First-principles data

Calculations on Ge–O bond cleavage in Ge(OH)3-OGe(OH)3 (a cluster model of GeO2) by H2PO4⁻ in aqueous solution (associative pathway, 3 additional explicit waters, etchant concentration 1 mol/L) with r²SCAN-D4/SMD//B3LYP-D4 (remark: this method missed its lab check) yield an overall free-energy barrier ΔG‡ (25 °C, largest climb from the reactants or any earlier minimum) of 34.4 kJ/mol and a log₁₀(k_TST/s⁻¹) per bond (25 °C, [etchant] = 1 M) of 6.8.
Calculations on the aqueous cleavage of the Si-O bond of SiH2(OH)-OSiH3 (a cluster model of hydrogen silsesquioxane) by water (3 further explicit waters, in pure water, associative path) with DLPNO-CCSD(T)/CBS//B3LYP-D4 plus ωB97M-V/SMD solvation (remark: this method missed its lab check) yield an overall free-energy barrier ΔG‡ (25 °C, largest climb from the reactants or any earlier minimum) of 94.2 kJ/mol and a log10(k_Eyring/s⁻¹) per bond at 25 °C in pure water of -3.7.
Calculations on the wet chemical oxidation of the Ge-Si bond in SiGe (cluster model GeHF2-SiH3) by HO2⁻ in water (explicit solvation by 3 extra waters, 1 molar etchant, oxidation in more than one elementary step) with LC-ωPBE-D3(BJ)/SMD//B3LYP-D4 (remark: this method missed its lab check; ωB97M-V's barriers for Ge and SiGe are far above those from measured etch rates) yield an activation free energy at 25 °C (largest rise from the reactants or any earlier minimum, on or off the pathway) of 72.4 kJ/mol and a log₁₀(k_TST/s⁻¹) per bond (25 °C, [etchant] = 1 M) of 0.1.
Calculations on the wet chemical oxidation of the Si-Si bond in silicon (cluster model SiHF2-SiH3) by aqueous HO2⁻ (explicit solvation by 3 extra waters, 1 molar etchant, oxidation in more than one elementary step) with LC-ωPBE-D3(BJ)/SMD//B3LYP-D4 (remark: this method missed its lab check; another path, with a much lower barrier, may be taken instead) yield an overall free-energy barrier ΔG‡ (25 °C, largest climb from the reactants or any earlier minimum) of 52.2 kJ/mol and a log₁₀(k_TST/s⁻¹) per bond (25 °C, [etchant] = 1 M) of 3.7.
Calculations on the oxidation of the Ge–Si bond in Ge(OSiH3)2(SiH3)-SiH3 (a cluster model of SiGe beneath its native oxide) by HO2⁻ in aqueous solution (1 M etchant, 3 extra explicit solvent waters, competing path to the lowest found, oxidation in multiple steps) with r²SCAN-D4/SMD//B3LYP-D4 (remark: this method missed its lab check; rough, as a constrained structure stands in for a saddle; ωB97M-V's barriers for Ge and SiGe are far above those from measured etch rates) yield an overall free-energy barrier ΔG‡ (25 °C, largest climb from the reactants or any earlier minimum) of 29.9 kJ/mol.
Calculations on the aqueous cleavage of the Ta-O bond of TaO(OH)2-OTaO(OH)2 (a cluster model of Ta2O5) by HF with H3O⁺ (3 further explicit waters, etchant at 1 mol/L, its parts already together, an alternative to the lowest path found, a path on which the metal first binds the new group) with ωB97M-V/C-PCM//B3LYP-D4 (remark: this method missed its lab check; the metal has fewer neighbors than in many solids, so may react far more easily than its film; the metal may hold too few waters; ωB97M-V's barriers on metals are below measured ones; forms with a further bridge, which can be much lower, were left out) yield an overall free-energy barrier ΔG‡ (25 °C, largest climb from the reactants or any earlier minimum) of 96.5 kJ/mol.
Calculations on aqueous germanium–hydrogen bond oxidation in the Ge(SiH3)2(OH)–H cluster model of SiGe with HO2⁻ as the oxidizing agent (explicit solvation by 3 extra waters, 1 molar etchant, oxidation in more than one elementary step) with r²SCAN-D4/SMD//B3LYP-D4 (remark: this method missed its lab check; ωB97M-V's barriers for Ge and SiGe are far above those from measured etch rates) yield an overall free-energy barrier ΔG‡ (25 °C, largest climb from the reactants or any earlier minimum) of 72.1 kJ/mol and a log₁₀(k_TST/s⁻¹) per bond (25 °C, [etchant] = 1 M) of 0.2.
With ωB97M-V/C-PCM//B3LYP-D4, we obtain for the aqueous cleavage of the Ge-O bond of Ge(OH)3-OSiH3 (a cluster model of SiGe's oxide) by OH⁻ (3 further explicit waters, etchant at 1 mol/L, an alternative to the lowest path found, associative path) (remark: this method missed its lab check) an overall free-energy barrier ΔG‡ (25 °C, largest climb from the reactants or any earlier minimum) of 32.4 kJ/mol.
Calculations on the aqueous-phase oxidation of In(OH)2(H2O)-SbH2 (a model cluster for InSb) with H2O2 at the In-Sb bond (explicit solvation by 3 extra waters, 1 molar etchant, oxidation in more than one elementary step) with r²SCAN-D4/SMD//B3LYP-D4 (remark: this method missed its lab check; the metal has fewer neighbors than in many solids, so may react far more easily than its film; the metal may hold too few waters; ωB97M-V's barriers on metals are below measured ones) yield an overall free-energy barrier ΔG‡ (25 °C, largest climb from the reactants or any earlier minimum) of 63.7 kJ/mol and a log₁₀(k_TST/s⁻¹) per bond (25 °C, [etchant] = 1 M) of 1.6.
With LC-ωPBE-D3(BJ)/SMD//B3LYP-D4, we obtain for the aqueous cleavage of the In-O bond of In(OH)2(H2O)-OZn(OH)(H2O)2 (a cluster model of an oxide of In, Ga, Zn or Sn, such as IGZO or ITO) by HF2⁻ (3 added explicit waters, c(etchant) = 1 mol/L, via initial addition of the new group to the metal) (remark: this method missed its lab check; the metal has fewer neighbors than in many solids, so may react far more easily than its film; the metal may hold too few waters; ωB97M-V's barriers on metals are below measured ones; forms with a further bridge, which can be much lower, were left out) an overall free-energy barrier ΔG‡ (25 °C, largest climb from the reactants or any earlier minimum) of 30.0 kJ/mol and a log₁₀(k_TST/s⁻¹) per bond (25 °C, [etchant] = 1 M) of 7.5.
Calculations on Si-N bond breaking by aqueous N(CH3)4⁺/OH⁻ etchant in the Si nitride model cluster SiF3-NHSiH3 (3 more waters included explicitly, 1 mol dm⁻³ etchant with its components already associated, proceeds associatively) with ωB97M-V/SMD//B3LYP-D4 (remark: this method missed its lab check; ωB97M-V's Si-N barriers are far below those from measured etch rates) yield an overall free-energy barrier ΔG‡ (25 °C, largest climb from the reactants or any earlier minimum) of 63.3 kJ/mol and a log10(k_Eyring/s⁻¹) per bond at 25 °C with 1 mol/L pre-associated etchant of 1.7.
Calculations on the aqueous cleavage of the Si-N bond of Si(NH2)3-N(CH3)SiH3 (a cluster model of SiCN) by F⁻ (3 further explicit waters, etchant at 1 mol/L, associative path) with r²SCAN-D4/SMD//B3LYP-D4 (remark: this method missed its lab check; ωB97M-V's Si-N barriers are far below those from measured etch rates) yield an overall free-energy barrier ΔG‡ (25 °C, largest climb from the reactants or any earlier minimum) of 65.0 kJ/mol and a log₁₀(k_TST/s⁻¹) per bond (25 °C, [etchant] = 1 M) of 1.4.